Computed values

r²SCAN gives SrZnOS (Pnma) an electrons per atom (filled shells, Zn 3d) of 9.9, a band centre from the valence band top (filled shells, Zn 3d) of -5.16 eV, an electrons per atom (filled shells, O 2p) of 5.4, a band centre from the valence band top (filled shells, O 2p) of -1.90 eV, an electrons per atom (filled shells, S 3p) of 5.3 and a band centre from the valence band top (filled shells, S 3p) of -1.54 eV.